DFT results

We ran HSE06 hybrid DFT on BiSr2Ba2SbTe [P212121] and found that its calculated energy band gap is 1.73 eV.
We ran HSE06 hybrid DFT on InHgAu2 [Pmmn] and found that its calculated energy band gap is 0.00 eV.
We ran r2SCAN meta-GGA on Hf2AgBO6 [P-1] and found that its calculated energy band gap is 1.58 eV.
We ran HSE06+D3 on Cu2OsTi8Te [P3m1] and found that its calculated energy band gap is 0.00 eV.
When BiZnNa [P4/nmm] is calculated with r2SCAN meta-GGA, the calculated energy band gap is 0.00 eV.
When Co2Fe2B [C2/m] is calculated with r2SCAN meta-GGA, the calculated energy band gap is 0.00 eV.
When ZrPdO3 [P21] is calculated with r2SCAN meta-GGA, the calculated energy band gap is 0.10 eV.
We ran r2SCAN meta-GGA on In4C4PH12F13 [R3m] and found that its calculated energy band gap is 0.57 eV.
We ran r2SCAN+rVV10 on Sc3Se5 [C2/m] and found that its calculated energy band gap is 0.63 eV.
When Pb2OI2 [C2/m] is calculated with DD-r2SCANH with spin-orbit coupling, the calculated energy band gap is 2.86 eV.
When Th9La3Sb13Te3 [R3] is calculated with HSE06 hybrid DFT, the calculated energy band gap is 0.32 eV.
We ran r2SCAN meta-GGA on AgPd4Mn [P4/mmm] and found that its calculated energy band gap is 0.00 eV.
When SnS3 [P21/m] is calculated with HSE06 hybrid DFT, the calculated energy band gap is 1.02 eV.
We ran HSE06 hybrid DFT on InSbSe [Pm] and found that its calculated energy band gap is 1.36 eV.
When ordered RhAs0.8P0.2 [P4/mmm] is calculated with r2SCAN+rVV10, the calculated energy band gap is 0.00 eV.
We ran HSE06 hybrid DFT on Sr10Ba5Na2Si32 [P1] and found that its calculated energy band gap is 1.19 eV.
When strontium diiodide [Fm-3m] is calculated with HSE06 hybrid DFT, the calculated energy band gap is 4.06 eV.
When Hg3BiSeS3Br [P213] is calculated with DD-r2SCANH with r2SCAN's spin-orbit coupling, the calculated energy band gap is 2.62 eV.
We ran r2SCAN+U+rVV10 on caesium manganese bromide [P63/mmc] and found that its calculated energy band gap is 4.08 eV.
When Li15Mn4O(PO4)3P4 [P-42m] is calculated with HSE06 hybrid DFT, the calculated energy band gap is 1.93 eV.
When ZrN2O5 [P-1] is calculated with HSE06+D3, the calculated energy band gap is 4.51 eV.
We ran DFT (PBEsol) on Sn2NiTi5 [I4/mcm] and found that its calculated energy band gap is 0.00 eV.
We ran r2SCAN meta-GGA on ScAsF8 [P212121] and found that its calculated energy band gap is 5.85 eV.
When NbAu2BaS4 [I4/mmm] is calculated with r2SCAN meta-GGA, the calculated energy band gap is 0.00 eV.
When rock-salt MnO [Fm-3m] is calculated with HSE06 hybrid DFT, the calculated energy band gap is 2.94 eV. Experimentally, it has a band gap of 3.7 eV.
We ran r2SCAN meta-GGA on CuSrC [P21/c] and found that its calculated energy band gap is 0.00 eV.
When Tl8KSbTe6 [I4/m] is calculated with HSE06 hybrid DFT, the calculated energy band gap is 0.71 eV.
When RbKLiAlH6 [R-3m] is calculated with HSE06 hybrid DFT, the calculated energy band gap is 3.53 eV.
When GeBO3 [Cm] is calculated with HSE06 hybrid DFT, the calculated energy band gap is 6.37 eV.
When HfCoS3 [P-3m1] is calculated with HSE06+D3, the calculated energy band gap is 1.41 eV.
When YKGe [Pnma] is calculated with r2SCAN meta-GGA, the calculated energy band gap is 1.22 eV.
We ran r2SCAN meta-GGA on Ga3CuO5 [P63/mmc] and found that its calculated energy band gap is 0.92 eV.